Computed values

Compound	Symmetry	Case	Method	Result
Sc2CF2	P-3m1	sheet, 1 layer	HSE12s	ionization potential 5.30 eV
HfVS2Se2	Cm	neutral S vacancy (next to 2 Hf and 1 V), 36-atom cell	PBEsol+DMFT	maximum long-time d-shell magnetic moment in the paramagnetic phase 1.619 Bohr magnetons; largest instantaneous d-shell moment m<sub>inst</sub> 2.227 Bohr magnetons